Computed values

Calculations on BiITe in P3m1 with r²SCAN+rVV10 yield a total (electronic + ionic) dielectric constant of 26.
Calculations on Al$_{2}$S$_{4}$Zn in Fd-3m with r²SCAN, with polar phonons by Feynman's polaron yield a Fröhlich polaron mass for electrons of 0.492 m_0.
Calculations on BeHN in P4/nmm (start: r²SCAN) with G0W0@r²SCAN yield a smallest direct quasiparticle gap from G0W0 on top of r2SCAN of 5.94 eV and an E$_{g}$,dir − E$_{g}$ (G0W0 on r2SCAN) of 0.00 eV.
Calculations on O$_{10}$Pb$_{2}$Ta$_{3}$Tl in Cmcm with DFT-r2SCAN (remark: or more) yield an electron effective mass in the heaviest direction of 50 m_0 and a largest principal effective mass of holes of 50 m_0.
Calculations on ClINbS$_{2}$ in P-1 with Boltzmann equation in r²SCAN+rVV10 yield an orientation-averaged phonon thermal conductivity at 300 K from r²SCAN Boltzmann transport calculations of 4.63 W/m-K, a lattice thermal conductivity along the least conductive direction at 300 K (BTE, r2SCAN) of 0.99 W/m-K and an off-diagonal share of the lattice thermal conductivity at 300 K from r2SCAN Boltzmann transport of 2 %.
With r²SCAN+rVV10, we obtain for NNaO$_{2}$W in P2$_{1}$2$_{1}$2$_{1}$ a heat of formation of -1.8 eV atom⁻¹.
With DFT-r2SCAN, we obtain for WO3 in P4/nmm a heat of formation of -2.3 eV atom⁻¹. Experimentally, WO3 (yellow, P21/c) has a formation enthalpy of -840 kJ/mol, or -2.18 eV/atom (298 K).
With DFT-PBEsol, we obtain for CGa$_{2}$Ti$_{2}$ in P6$_{3}$/mmc (wavelength: 532, thickness: 10) a C* (CIE L*C*h) of 3, a total solar absorptance of a smooth, flat surface of 42 %, a visible light transmittance of a film 10 nm thick of 18 %, a bandwidth of hyperbolic dispersion of 0.00 eV and a difference in reflectivity between polarization directions at a wavelength of 532 nm of 4 points.